First-principles data

| Crystal | Space group | Case | Functional | Remark | IP [eV] | expt. |
|---|---|---|---|---|---|---|
| Ga2TeSe | #156 | two-dimensional crystal, 2 layers | PBE+D3 | - | 4.90 | - |
| Bi2SSeTe | R3m | sheet, 1 layer | PBE+D3(BJ) | doubtful | 5.90 | - |
| anatase titanium(IV) oxide (100) surface | #141 | 5.7 Å film | HSEsol | - | 7.98 | TiO2 (anatase, I41/amd): ionisation energy 7.3 eV (valence band maximum relative to vacuum) |
| InSb3Se2STe3 | - | two-dimensional crystal | revPBE | doubtful | 5.25 | - |
| Sb4Se3Te3 | #6 | two-dimensional crystal, 2 layers | LDA | doubtful | 4.52 | - |
| CuPt-ordered AlGaAs2 (11-20) surface | #160 | 8.0 Å film | PBE | - | 5.10 | - |
| GeZrO4 (010) surface | #65 | 10.0 Å film | HSE06@PBE | - | 8.11 | - |
| tetragonal plumbous oxide | - | two-dimensional crystal, 3 layers | PBEsol | - | 4.24 | - |
| Sn2SiGe3 (11-20) surface | #156 | 8.4 Å film, hydrogen-capped | rev-vdW-DF2 | - | 4.69 | - |
| Ruddlesden–Popper caesium tetrachlorocadmate (100) surface | - | 13.4 Å film | PW91 | - | 6.04 | - |
| ZrO2 | P42/nmc | (100) surface, 7.2 Å film | PBE | - | 5.85 | - |
| SnGeSi4 (010) surface | #8 | 8.0 Å film, hydrogen-capped | WC | - | 4.65 | - |
| Sc2GaN3 | Immm | (010) surface, 6.8 Å film | PBEsol | - | 4.06 | - |
| GaAl2PAs2 (100) surface | #44 | 9.9 Å film | HSE06@PBE | - | 5.69 | - |
| PbSnTe2 | - | (110) film, about 10 Å thick ({100} on the underlying cubic axes), with Ge for the outermost Sn | LDA | - | 4.80 | - |
| Ge4Si (100) surface | #12 | 11.5 Å film, hydrogen-capped | HSE06@PBE | - | 4.95 | - |
| BiSbSTe2 | #12 | two-dimensional crystal, 1 layer | PBE+D3(BJ) | - | 5.09 | - |
| Al3As2Sb | I-4m2 | (100) surface, 8.3 Å film | PBE | - | 4.97 | - |
| Ga2SeS | P63mc | sheet, 2 layers | r2SCAN+D3(BJ) | doubtful | 5.73 | - |
| CdCaS2O8 (010) surface | #38 | 6.9 Å film | vdW-DF2 | - | 7.83 | - |
| half-Heusler MgLiAs (110) surface | - | 11.0 Å film | HSE06@PBE | - | 4.96 | - |
| TiSnO4 (110) surface | #109 | 4.7 Å film | rVV10 | - | 8.15 | - |
| magnesium metasilicate (100) surface | #12 | 10.3 Å film | PBEsol | - | 6.53 | - |
| Al3GaP4 | Cm | (010) surface, 5.8 Å film | PBE+D3(BJ) | - | 5.65 | - |